- cubic LiHfPtZn (space group #216): DFT-r2SCAN largest atomic moment 0.21 μB, magnetisation 0.15 T, size of the spin polarisation at Fermi level 15 %, lead of parallel spins over the best other order 10 meV per magnetic atom
- Eu2H2(BH4)Br (space group Pmm2): DFT-r2SCAN largest atomic moment 6.73 μB, magnetisation 1.28 T, lead of parallel spins over the best other order 2 meV per magnetic atom
- tetragonal Cs2MnAuCl6 (space group #139): DFT-PBE largest atomic moment 3.50 μB, magnetisation 0.15 T, lead of parallel spins over the best other order 2.6 meV per magnetic atom
- monoclinic Fe4RhPd3 (space group #12): DFT-r2SCAN largest atomic moment 3.33 μB, magnetisation 1.57 T, size of the spin polarisation at Fermi level 64 %
- monoclinic La2CoSnO6 (space group #14): DFT-PBE largest atomic moment 2.47 μB, magnetisation 0.00 T, lead of parallel spins over the best other order -14 meV per magnetic atom
- orthorhombic Y2FeC4 (space group #72): DFT-r2SCAN (remark: the magnetic order is undecided) largest atomic moment 0.52 μB, magnetisation 0.00 T, size of the spin polarisation at Fermi level 0.0 %, lead of parallel spins over the best other order -1 meV per magnetic atom
- cubic GdAl3 (space group #221): DFT-r2SCAN largest atomic moment 7.19 μB, magnetisation 0.00 T, size of the spin polarisation at Fermi level 0.0 %, lead of parallel spins over the best other order -49.7 meV per magnetic atom
- monoclinic Cs2CoS3 (space group #12): DFT-r2SCAN largest atomic moment 2.40 μB, magnetisation 0.00 T, lead of parallel spins over the best other order -107 meV per magnetic atom
- tetragonal EuBi2O4I (space group #123): DFT-r2SCAN largest atomic moment 6.01 μB, magnetisation 0.00 T, lead of parallel spins over the best other order -3 meV per magnetic atom
- trigonal La3PI2 (space group #156): r2SCAN+rVV10 largest atomic moment 0.26 μB, magnetisation 0.00 T, size of the spin polarisation at Fermi level 0.0 %, lead of parallel spins over the best other order -18 meV per magnetic atom
- hexagonal MnZrS2 (space group #194): DFT-r2SCAN largest atomic moment 4.16 μB, magnetisation 0.00 T, size of the spin polarisation at Fermi level 0.0 %, lead of parallel spins over the best other order -88 meV per magnetic atom
- monoclinic MgV2O3 (space group #12): r2SCAN+rVV10 largest atomic moment 2.08 μB, magnetisation 0.00 T, lead of parallel spins over the best other order -413 meV per magnetic atom
- rhombohedral Li3Mn5N8 (space group #166): DFT-r2SCAN largest atomic moment 3.00 μB, magnetisation 1.20 T, size of the spin polarisation at Fermi level 99 %, lead of parallel spins over the best other order 12 meV per magnetic atom
- GdPt5 (space group P6/mmm): DFT-PBE largest atomic moment 6.91 μB, magnetisation 0.73 T, size of the spin polarisation at Fermi level 2 %, lead of parallel spins over the best other order 2 meV per magnetic atom
- cubic ScNi4Au (space group #216): DFT-r2SCAN (remark: the magnetic order is undecided) largest atomic moment 0.38 μB, magnetisation 0.19 T, size of the spin polarisation at Fermi level 61 %, lead of parallel spins over the best other order 1 meV per magnetic atom
- monoclinic NaScV3O5 (space group #10): r2SCAN+U largest atomic moment 2.19 μB, magnetisation 0.00 T, lead of parallel spins over the best other order -276 meV per magnetic atom